Computed values

[rev-vdW-DF2] CH3CH(CH3)CH3 adsorbed on the Ru(10-15) surface: ZPE change on adsorption = -0.03 eV, net atoms-in-molecules (AIM) charge of the adsorbate = 0.03 e, adsorption-induced work function shift Δφ for a surface area of 1.35 nm² per adsorbate = -0.68 eV, maximum harmonic vibrational wavenumber of the adsorbate = 3011 cm-1
[HSE06] wurtzite GaN (P63mc), Sr(Ga), ground-state structure at each charge state q (remark: not checked against measurements): P_min (q = 0), lowest principal value of the elastic dipole tensor Pij (P > 0 for expansion) = 16.6 eV, second-largest principal component of the elastic dipole tensor for charge state 0 (positive if the defect expands the lattice) = 19.6 eV, P1 in the 0 charge state (elastic dipole principal values ordered P1 ≥ P2 ≥ P3, positive for dilatation of the crystal) = 21.3 eV